Calculated properties

Within r2SCAN+D3(BJ), SnGeSi2O8 (P1) (remark: doubtful: it includes the strain energy of another functional's geometry) is found to have an energy of mixing from SnSiO4 and GeSiO4 in the P21 structure of 10.50 meV/atom.